Crystal	System	Method	Remark	Result
2D In2S3 monolayer of the α-In2Se3 structure type	relaxed from a polar start, fourfold metal below and sixfold above	PBEsol in Quantum ESPRESSO on VASP's geometries	not checked against measurements; another form is lower than the polar one	2D electric polarization along the upward surface normal -13.09 pC/m
In2Se3 monolayer (α-In2Se3 type)	at -2% biaxial strain, relaxed from a polar start, fourfold metal below and sixfold above	HSE06 on r²SCAN+rVV10 geometries	not checked against measurements; another form is lower than the polar one	2D electric polarization along the upward surface normal -12.64 pC/m; electrostatic potential difference (top vacuum minus bottom vacuum) -1.427 V
a CuInP2S6-type monolayer of CuInP2Se6	relaxed from a polar start, dipole pointing up	PBEsol in Quantum ESPRESSO on VASP's geometries	not checked against measurements	2D electric polarization along the upward surface normal 2.800 pC/m